Calculated properties

AgCrTaO4 (space group P4322) by PBE+U → lattice constant a 6.621 Å, lattice constant c 8.784 Å